| crystal | case | method | remark | thermochemical threshold E$_{th}$(0 K) [eV] |
|---|---|---|---|---|
| the gas-phase dissociative ionization e⁻ + MoF3Cl → MoF3 + Cl⁺ + 2 e⁻ | - | B2GP-PLYP-D3(BJ)//ωB97X-D3(BJ) | not checked against measurements | 16.19 |
| gas-phase ion-pair formation e⁻ + HfCpH2 → HfCpH⁺ + H⁻ + e⁻ | - | PBE0-D3(BJ)//ωB97X-D3(BJ) | not checked against measurements | 8.57 |
| gas-phase dissociative electron attachment e⁻ + NiMe → Ni⁻ + CH3 | - | CCSD(T)//ωB97X-D3(BJ) | not checked against measurements | 1.42 |
| gas-phase dissociative electron attachment e⁻ + CuCp(PF3) → CuCp⁻ + PF3 | - | ωB97M-V//ωB97X-D3(BJ) | not checked against measurements; a structure keeps a stray imaginary mode | 1.00 |
| gas-phase dissociative ionization e⁻ + PhPO3H2 → Ph + PO(OH)2⁺ + 2 e⁻ | parent molecule: phenylphosphonic acid | PBE0-D3(BJ)//ωB97X-D3(BJ) | not checked against measurements | 12.38 |
| the gas-phase dissociative electron attachment e⁻ + P(iPr)Cl2 → PCl2⁻ + iPr | - | B2GP-PLYP-D3(BJ)//ωB97X-D3(BJ) | not checked against measurements | 1.23 |
| gas-phase dissociative ionization e⁻ + CuCp(PMe3) → CuCp⁺ + PMe3 + 2 e⁻ | - | B2GP-PLYP-D3(BJ)//ωB97X-D3(BJ) | not checked against measurements | 10.03 |
| gas-phase dissociative ionization e⁻ + SiF3(hfac) → SiF2(hfac)⁺ + F + 2 e⁻ | hfac: hexafluoroacetylacetonato | ωB97M-V//ωB97X-D3(BJ) | not checked against measurements | 12.43 |
| gas-phase dissociative electron attachment e⁻ + HfH(NMe2)2 → HfH(NMe2) + NMe2⁻ | - | ωB97M-V//ωB97X-D3(BJ) | not checked against measurements; the spin-orbit correction may lower a closed shell slightly too much | 3.47 |
| gas-phase dissociative electron attachment e⁻ + CH2C≡CH → CHCCH + H⁻ | parent molecule: propargyl radical | ωB97M-V//ωB97X-D3(BJ) | not checked against measurements | 3.31 |
| gas-phase dissociative ionization e⁻ + Hacac → CH3CCHC(O)CH3⁺ + OH + 2 e⁻ | parent molecule: acetylacetone (enol) | ωB97M-V//ωB97X-D3(BJ) | - | 12.55 |
| gas-phase dissociative ionization e⁻ + MoO(acac) → MoO + acac⁺ (rearranged) + 2 e⁻ | acac: acetylacetonato | PBE0-D3(BJ)//ωB97X-D3(BJ) | not checked against measurements; a ground state's spin is unsure | 13.36 |